DFT results

BaPtIn3 [I4mm], (100) surface, 9.5 Å film
functional: r2SCAN
DOS near E_F (about ±0.2 eV): 0.529 states/eV per atom

hexagonal Au6SrBa2 [P6/mmm, #191], (10-10) slab, thickness t = 7.1 Å
functional: r2SCAN
DOS near E_F (about ±0.2 eV): 0.273 states/eV per atom

Sc6AgTe2 [P-62m], (10-10) surface, 20.2 Å film
functional: rMS-RPBEl
DOS near E_F (about ±0.2 eV): 1.165 states/eV per atom

monoclinic Cr2CoSe4 [C2/m, #12], (1 1 0) slab, thickness t = 3.4 Å
functional: PBEsol
remark: doubtful
DOS near E_F (about ±0.2 eV): 0.841 states/eV per atom
spin polarisation in the vicinity of the Fermi level: 63.81 %
largest atomic spin magnetic moment: 2.446 Bohr magnetons

rhombohedral GaHf2N [R-3m, #166]
functional: BLYP
DOS near E_F (about ±0.2 eV): 0.359 states/eV per atom
mean carrier speed at the Fermi energy: 5.042 10⁵ m/s

La3GeN, (100)-oriented slab, about 10 Å thick, orientation given in the ordered crystal's axes, with gadolinium in place of the outermost lanthanum
functional: r2SCAN
DOS near E_F (about ±0.2 eV): 0.652 states/eV per atom
spin polarisation in the vicinity of the Fermi level: 24.49 %
largest atomic spin magnetic moment: 6.964 Bohr magnetons

rhombohedral TaSSe [R3m, #160], 2D sheet, 2L
functional: r2SCAN+rVV10
DOS near E_F (about ±0.2 eV): 0.765 states/eV per atom

SrNiAl2 [Cmcm], (110) surface, 7.7 Å film
functional: r2SCAN+rVV10
DOS near E_F (about ±0.2 eV): 0.480 states/eV per atom

orthorhombic CoCrP [Pnma, #62], (0 1 0) slab, thickness t = 5.2 Å
functional: PBEsol
DOS near E_F (about ±0.2 eV): 0.889 states/eV per atom
spin polarisation in the vicinity of the Fermi level: 25.69 %
largest atomic spin magnetic moment: 2.487 Bohr magnetons

SnCu2LaSb, (110)-oriented slab, thickness ≈ 9 Å, indexed as {100} in the underlying tetragonal cell, Au substituted for the outermost Cu
functional: optPBE-vdW
DOS near E_F (about ±0.2 eV): 0.440 states/eV per atom

body-centered cubic Na, (1 1 1) slab, thickness t = 4.8 Å
functional: mBEEF
remark: doubtful
DOS near E_F (about ±0.2 eV): 0.549 states/eV per atom

orthorhombic Sc3SeS2 [Immm, #71]
functional: LDA
DOS near E_F (about ±0.2 eV): 0.550 states/eV per atom

BaGa3 [P63/mmc]
functional: vdW-DF3-opt2
DOS near E_F (about ±0.2 eV): 0.589 states/eV per atom

tetragonal RhIr2Cr [I-4m2, #119]
functional: HSE06
DOS near E_F (about ±0.2 eV): 0.608 states/eV per atom
spin polarisation in the vicinity of the Fermi level: 26.26 %
largest atomic spin magnetic moment: 3.205 Bohr magnetons

In2GaTe2Se [I4mm]
functional: HISS
DOS near E_F (about ±0.2 eV): 0.380 states/eV per atom

orthorhombic Ni5Ge [Cmmm, #65], (1 0 0) slab, thickness t = 3.5 Å
functional: r2SCAN
DOS near E_F (about ±0.2 eV): 0.993 states/eV per atom
spin polarisation in the vicinity of the Fermi level: -49.77 %
largest atomic spin magnetic moment: 0.692 Bohr magnetons

orthorhombic Ni3Ge [Pmmn, #59]
functional: PBEsol
DOS near E_F (about ±0.2 eV): 0.649 states/eV per atom

tetragonal PtPdCaGe2 [I-4m2, #119]
functional: PBEsol
DOS near E_F (about ±0.2 eV): 0.516 states/eV per atom
isotropic shear modulus μ (Hill approximation): 23.03 GPa
polycrystalline Young's modulus (Hill): 64.26 GPa
elastic modulus C11: 153.2 GPa
elastic modulus C12: 52.85 GPa
elastic modulus C13: 89.80 GPa

orthorhombic GaIrYLa [Amm2, #38], (0 1 0) slab, thickness t = 10.4 Å
functional: optB86b-vdW
DOS near E_F (about ±0.2 eV): 0.880 states/eV per atom

Ni3Sr2, (110)-oriented slab, about 9 Å thick, with lanthanum in place of the outermost strontium
functional: HSE06
DOS near E_F (about ±0.2 eV): 0.370 states/eV per atom

tetragonal ordered Sr2.5Ca0.5Zn2 [P4/mmm, #123]
functional: r2SCAN
DOS near E_F (about ±0.2 eV): 0.799 states/eV per atom

rhombohedral SnAu2Sb [R3m, #160]
functional: r2SCAN
DOS near E_F (about ±0.2 eV): 0.434 states/eV per atom
mean carrier speed at the Fermi energy: 9.830 10⁵ m/s

monoclinic NbHf2Sc3N6 [C2/m, #12], (0 1 0) slab, thickness t = 9.4 Å
functional: HSE06
DOS near E_F (about ±0.2 eV): 0.459 states/eV per atom

WTa2B2, (100)-oriented slab, about 12 Å thick, orientation given in the ordered crystal's axes, with titanium in place of the outermost tantalum
functional: PBEsol
DOS near E_F (about ±0.2 eV): 0.527 states/eV per atom